Cd3HfSe2Br6 (space group No. 14), keeping the Hg3HfSe2Br6 lattice by PBEsol → hole mass (harmonic mean over directions) 1.192 m_e
In2CS (space group I-42d) by r2SCAN → hole mass (harmonic mean over directions) 0.215 m_e, shear modulus (Hill average) 39.74 GPa, Young's modulus (Hill average) 103.4 GPa, elastic constant C11 121.7 GPa, elastic constant C12 69.37 GPa
C7Cl9N (space group No. 43) by r2SCAN+D3(BJ) (remark: doubtful) → hole mass (harmonic mean over directions) 2.773 m_e
Mg3Zn3S4Se2 (space group No. 156), under uniaxial strain of +2% in the [1-100] direction by PBEsol → hole mass (harmonic mean over directions) 0.438 m_e, energy relative to the unstrained cell 1.680 meV/atom, uniaxial stress, positive in tension 1.291 GPa
C4H4N8 (space group P21/c), at 0.5 GPa by r2SCAN+D4 (remark: doubtful) → hole mass (harmonic mean over directions) 3.218 m_e
C2H2N2Se (space group No. 62) by r2SCAN+rVV10 → hole mass (harmonic mean over directions) 3.047 m_e
Hf2PtSe4Te2 (space group No. 8) by r2SCAN+D3(BJ) → hole mass (harmonic mean over directions) 0.392 m_e
Ca2LuAgTe4 (space group No. 10) by r2SCAN → hole mass (harmonic mean over directions) 0.459 m_e, shear modulus (Hill average) 23.42 GPa, Young's modulus (Hill average) 60.17 GPa, Poisson's ratio (Hill average) 0.284, longitudinal speed of sound in a polycrystal 3.610 km/s
C16H11IO (space group No. 1), at 2 GPa by LDA → hole mass (harmonic mean over directions) 1.826 m_e
Sr2Ca4SeTe5 (space group No. 12), under uniaxial strain of +2% in the [010] direction by LDA → hole mass (harmonic mean over directions) 0.333 m_e
LaPS (space group No. 62), under uniaxial strain of +1.5% in the [100] direction by PBEsol (remark: doubtful: the gap is so narrow that the bands may be inverted) → hole mass (harmonic mean over directions) 1.935 m_e
Ga2TeSe (space group No. 164) by r2SCAN → hole mass (harmonic mean over directions) 0.263 m_e